Calculated properties

Calculations on KCaSbI6 in P312 with r2SCAN+rVV10 shifted to the HSE06 gap yield an ordinary refractive index at 589 nm of 2.40 and a c-axis refractive index at 589 nm of 2.36.
Calculations on CsInHfF6 in P312 with r2SCAN meta-GGA yield an average volume per atom of 23.5 Å³ per atom.
With r2SCAN+rVV10 shifted to the HSE06 gap, we obtain for K2NiVS4 in Fddd an index of refraction along a at a wavelength of 589 nm of 2.86, a n (E ∥ b, λ = 589 nm) of 1.35 and a c-axis refractive index at 589 nm of 2.75.
Calculations on Pd2CuIn in Fm-3m with r2SCAN meta-GGA yield an average volume per atom of 15.3 Å³ per atom.
Calculations on chromium pentafluoride in C2/c with r2SCAN+U+rVV10 yield a valence-band effective DOS at 300 K of 4.5e+20 cm^-3, a separation of the two highest valence bands in the VBM spin channel of 0.00 eV and an energy spacing ΔE between the α- and β-spin valence-band tops of 1.20 eV.
With r2SCAN meta-GGA, we obtain for Ni6SbAs in P4/mmm a Sb-site Vzz of 1.06 ×10²¹ V/m², a Sb-site field-gradient asymmetry parameter of 0.00, a magnitude of CQ(Sb) of 13.9 MHz, a highest Sb NQR frequency of 4.16 MHz, an As-site Vzz of -0.89 ×10²¹ V/m² and an As-site field-gradient asymmetry parameter of 0.00.
Calculations on Y4Au2In5 in P2/m with r2SCAN meta-GGA yield a number of electrons in occupied 5p states per In atom of 2.2 and a band center ε_5p − EF of occupied In states of -2.42 eV.
With r2SCAN meta-GGA, we obtain for TaMnPt2 in Pmmm an electronic density of states N(EF) with SO coupling of 0.41 per eV per atom and an atomization energy per atom with SOC of 5.92 eV/atom.
With r2SCAN meta-GGA, we obtain for La2Cu4InAl3 in P-4m2 an average volume per atom of 19.4 Å³ per atom.
With r2SCAN meta-GGA, we obtain for Hf3Fe2Si3 in Cmcm an average net Bader charge per Hf atom of 1.46 e, an average net Bader charge per Fe atom of -0.49 e and an average net Bader charge per Si atom of -1.13 e.
Calculations on SrPd2As2 in P4/nmm with r2SCAN meta-GGA yield a formation energy from the elements of -0.83 eV/atom.
With r2SCAN meta-GGA, we obtain for Cu2Au2Ga in C2/c an average net Bader charge per Cu atom of 0.22 e, an average net Bader charge per Au atom of -0.51 e and an average net Bader charge per Ga atom of 0.59 e.
With r2SCAN meta-GGA, we obtain for Ba2SrRhO6 in C2/m an elastic constant C46 of -12.4 GPa.
With r2SCAN meta-GGA, we obtain for La2Mn12P7 in P-6 a highest spin moment in any atom-centred sphere of 3.84 μB.
With r2SCAN+rVV10 shifted to the HSE06 gap, we obtain for Ba(OH)I·4H2O in P-1 a refractive index at 589 nm in a direction 36° from the a axis of 1.68, a RI (λ = 589 nm, ⊥ ab plane) of 1.68 and an index of refraction at 36° to the b-axis for a wavelength of 589 nm of 1.70.
Calculations on BaPd3Cu2 in P6/mmm with r2SCAN meta-GGA yield an absorption cross section per particle volume (C_abs/V) for a small sphere immersed in water, 400 to 700 nm of 16 μm²/μm³ and an absorption cross section per particle volume (C_abs/V) for a small sphere immersed in water, 700 to 1350 nm of 3.6 μm²/μm³.